| crystal | space group | system | method | result | measured |
|---|---|---|---|---|---|
| WN2 | Fd-3m | no spin | DFT (r2SCAN) | density 4.58 g/cm³; cohesive energy 6.15 eV/atom | WN2 (hexagonal): density = 7700 kg/m³ |
| Ni2AgN4F5 | I4/mmm | - | r2SCAN+rVV10 | density 3.52 g/cm³; energy above competing phases 78 meV/atom; cohesive energy 4.33 eV/atom | - |
| HfFeMnN3 | Pnma | - | DFT (r2SCAN) | density 8.64 g/cm³; energy above competing phases 75 meV/atom; cohesive energy 5.65 eV/atom; states at Fermi level 0.11 per eV per atom | - |
| C14 Fe2Sc | P63/mmc | - | DFT (r2SCAN) | density 5.93 g/cm³; energy above competing phases 18 meV/atom; cohesive energy 4.60 eV/atom; states at Fermi level 0.69 per eV per atom | - |
| Ti3MgO6 | R3 | no spin | DFT (r2SCAN) | density 4.28 g/cm³; cohesive energy 6.45 eV/atom; states at Fermi level 0.543 per eV per atom | - |
| Mn2C | Pnnm | - | r2SCAN+rVV10 | density 6.47 g/cm³; cohesive energy 4.98 eV/atom; states at Fermi level 0.447 per eV per atom | - |
| Ga2TiS5 | P3m1 | - | r2SCAN+rVV10 | density 3.62 g/cm³; energy above competing phases 55 meV/atom; cohesive energy 4.32 eV/atom | - |
| Bi2CrS4 | Pnma | - | r2SCAN+rVV10 | density 6.24 g/cm³; energy above competing phases 56 meV/atom; cohesive energy 3.62 eV/atom; states at Fermi level 0.09 per eV per atom | - |